Computed values

LuTiSi (space group No. 129) was studied in r²SCAN, where its resistivity times mean free path, ρλ (along c) equals 34.10 10⁻¹⁶ Ω m².
Within r²SCAN, Sr3ZnIn2 (space group No. 123) is found to have a resistivity times mean free path, ρλ (along c) of 13.32 10⁻¹⁶ Ω m².
Within r2SCAN+rVV10, Y2PtNi (space group No. 123) is found to have a resistivity times mean free path, ρλ (along c) of 9.374 10⁻¹⁶ Ω m².
Within r²SCAN, BaZn2SiSn (space group No. 107) (at the lattice parameters of BaZn2AlSn) is found to have a resistivity times mean free path, ρλ (along c) of 56.20 10⁻¹⁶ Ω m².
Within r²SCAN, Cu3AuInSn (space group No. 156) is found to have a resistivity times mean free path, ρλ (along c) of 11.98 10⁻¹⁶ Ω m².
Ag5Sn (space group R32) (on the lattice of Pd5Sn) was studied in r²SCAN, where its resistivity times mean free path, ρλ (along c) equals 14.62 10⁻¹⁶ Ω m².
Within r²SCAN, ZnCoB (space group No. 129) is found to have a resistivity times mean free path, ρλ (along c) of 22.96 10⁻¹⁶ Ω m².
TiSi (space group P4/mmm) (on the lattice of TiAl) was studied in r²SCAN, where its resistivity times mean free path, ρλ (along c) equals 11.85 10⁻¹⁶ Ω m².
La2Ni3Sn (space group No. 187) (at the lattice parameters of La2Ni3Ge) was studied in r²SCAN, where its resistivity times mean free path, ρλ (along c) equals 29.03 10⁻¹⁶ Ω m².
Zr2B (space group No. 160) was studied in PBEsol, where its resistivity times mean free path, ρλ (along c) equals 38.07 10⁻¹⁶ Ω m².
NiCu5 (space group No. 187) was studied in r2SCAN+rVV10, where its resistivity times mean free path, ρλ (along c) equals 11.05 10⁻¹⁶ Ω m².
BaSrZn4 (space group No. 191) was studied in r²SCAN, where its resistivity times mean free path, ρλ (along c) equals 27.78 10⁻¹⁶ Ω m².